r2SCAN meta-GGA run on Hf3TaGa2 intermetallic [Fmm2], N interstitial finished: binding energy of an extra nitrogen atom to the host lattice = 2.34 eV, relaxation volume of one N interstitial = 8.5 Å3, change in total magnetic moment of the cell on adding one N atom = 0.00 μ_B